DFT results

Calculations on Li4NbFe3O12 (space group P2, No. 3) with LDA+U (remark: not the ground state) yield a highest spin magnetic moment among all atomic sites of 2.801 μB.